Calculated properties

Task: estimate the PBEsol + Landauer transport result for the (110)_bcc//(111)_fcc Mo/Ir interphase boundary (lower crystal first, 11:12 ratio of surface cells, max. strain 1.8%, 13° between close-packed directions of adjacent crystals) (remark: the same calculation in r2SCAN missed its lab check; an idealized interface).
Answer: RA product 0.925 fΩ m², mean electron reflection probability for incidence from the lower Mo 48.0 %, mean reflection coefficient for electrons arriving from the top Ir layer 67.4 % and areal Landauer conductance 0.6244 ×10¹⁵ S/m²

Q: What does r2SCAN-D4/SMD//B3LYP-D4 give for aqueous-phase scission of the silicon–germanium bond in SiHF₂-GeH₃ (a molecular model for SiGe) by the F⁻ ion (3 additional explicit H₂O, etchant at 1 mol L⁻¹, associative reaction path) (remark: this method missed its lab check; no saddle was found, so a constrained structure stands in for it; in ωB97M-V/SMD it lies below a neighboring minimum, so is no barrier from that side)?
A: The ΔG‡(TS1) vs. separated reactants (Si–F formation, 25 °C) is 25.9 kJ mol⁻¹.

Task: estimate the transition-state theory on CCSD(T)//PBE0-D3(BJ) with Lindemann falloff result for the gas-phase reaction Al(C2H5)2Br → AlH(C2H5)Br + C2H4 (remark: the same calculation in ωB97M-V missed its lab check on main-group rates).
Answer: log10 k (s⁻¹) at 300 °C in 100 Pa N₂ -0.2

Q: What does rev-vdW-DF2 give for the reaction Sc(cyclo[CCHCHCHCH])* → Sc* + cyclo[CCHCHCHCH]* on Al/Sc-terminated Al3Sc(111) precovered with 13.8 Al per nm² (cell cross-section 1.16 nm^2) (remark: DFT didn't follow the whole path)?
A: The scandium-carbon distance in the activated complex (bond being broken) is 3.25 Å, the absolute value of the transition-state imaginary frequency, frozen slab is 79 1/cm, the net adsorbate charge at the transition state from Bader analysis is -0.59 e and the change in forward activation energy on including zero-point energy is -0.06 eV.

Q: What does rev-vdW-DF2 give for CH₂CCC adsorbed on the (010) surface of ScSi with mixed Sc/Si termination (lattice parameters c < a < b) (remark: this method missed its lab check)?
A: The formation energy referenced to gas-phase CH₄ and H₂ is 5.47 eV.

Task: estimate the HSE06 on r2SCAN geometries result for a Ga atom (bonded to 5 O; 3.48 Å from the defect) at an O vacancy holding one H (charge +1; as H on metal; the missing O was bonded to 1 In, 2 Ga and 1 Zn; nearest metals Ga at 1.9 Å, Zn at 2.1 Å, In at 2.3 Å, Ga at 2.5 Å and Ga at 2.9 Å) in InGaZnO₄ in the amorphous state (remark: such values missed their lab check; a learned potential made the glass).
Answer: ⁷¹Ga quadrupolar coupling constant C_Q -13.9 MHz

Task: estimate the RPBE ΔSCF on r2SCAN+rVV10 geometries result for a C atom (bonded to H and 2 C, and to Ru of the surface; one of 3 alike) of intact adsorbed aniline on bare Ru(0001) (coverage 0.99 per nm²) (remark: not checked against measurements).
Answer: C 1s binding energy shift vs. gaseous aniline (reference C bonded to H and 2 C, bond lengths to non-H atoms 1.39 and 1.40 Å) after adding the work function of the surface without the adsorbate -0.36 eV

Q: What does DLPNO-CCSD(T)/CBS//B3LYP-D4 plus ωB97M-V/SMD solvation give for the aqueous oxidation of the Si-As bond of SiH2(OH)-AsH2 (a cluster model of arsenic-doped silicon) by H2O2 (extra explicit H2O: 3, etchant: 1 mol/L, reaction type: multistep oxidation) (remark: this method missed its lab check)?
A: The free energy of the pre-reaction complex with respect to the isolated reactants at 25 °C is 28.4 kJ mol⁻¹, the ΔG(separated reactants → intermediate adduct) at 25 °C is 78.3 kJ mol⁻¹, the Gibbs energy of the second transition state relative to the separated reactants (As-O forms, Si-As breaks, O-O breaks and 2 H transfers, 25 °C) is 104.3 kJ/mol and the G(product complex) − G(separated reactants) at 25 °C is -371.9 kJ mol⁻¹.

Task: estimate the DFT (r2SCAN) result for a Zn atom (bonded to 4 O; 3.31 Å from the defect) at an O vacancy (charge 0; the missing O was bonded to 2 Ga and 2 Zn; nearest metals Ga at 1.6 Å, Ga at 1.7 Å, Zn at 2.6 Å, Zn at 2.8 Å and Zn at 3.3 Å) in amorphous Ga-Zn-O with Ga:Zn = 1:2 (remark: not checked against measurements; a learned potential made the glass; includes a lasting rearrangement of the glass; with the core hole its sign may differ).
Answer: Zn 1s binding energy shift without final-state effects, relative to the Zn average in the defect-free film -0.02 eV and Zn 1s binding energy shift in the initial-state approximation, relative to the same atom without the defect -0.05 eV

Task: estimate the harmonic transition-state theory on optB88-vdW//rev-vdW-DF2 result for the surface reaction between Zn(C₂H₅)₂* and MoOF₄* giving Zn(C₂H₅)₂F* and MoOF₃* on molybdenum (110) (remark: the same calculation in rev-vdW-DF2 missed its lab check on barriers; the barrier may be too low, as DFT didn't follow the whole path).
Answer: log10 of the forward reaction rate per site in s⁻¹ at unit coverages and 200 °C 10.1, log10 of the forward reaction rate per site in s⁻¹ at unit coverages and 300 °C 10.6 and log10 of the forward reaction rate per site in s⁻¹ at unit coverages and 400 °C 10.9

Task: estimate the LAK result for orthorhombic Hf₂CuSi₄ in Cmcm, orthorhombic (r2SCAN-relaxed structure, c < a < b).
Answer: G/A (ballistic) across (001) 0.368 ×10¹⁵ S/m², G/A (ballistic) across (100) 0.420 ×10¹⁵ S/m², G/A (ballistic) across (010) 0.177 ×10¹⁵ S/m², G/A (ballistic) across (110) 0.418 ×10¹⁵ S/m², G/A (ballistic) across (101) 0.355 ×10¹⁵ S/m² and G/A (ballistic) across (011) 0.368 ×10¹⁵ S/m²

Task: estimate the rev-vdW-DF2//r2SCAN+rVV10 result for the reaction [C2H3O2]* + Mo(MeCp)(CO)2(NO) → [C2H3O2]Mo(MeCp)(CO)(NO)* + CO (Mo(MeCp)(CO)2(NO) = dicarbonyl(methylcyclopentadienyl)(nitrosyl)molybdenum) at a full inhibitor layer of acetic acid (bound by AcOH → C2H3O2* + ½ H2; 5.6 per nm²) on bare TiN(100) (1.78 nm² cell) (remark: not checked against measurements; other bonds change too).
Answer: adsorbed-product state energy with respect to the isolated reactants 1.70 eV and reaction energy between isolated reactants and isolated products 1.84 eV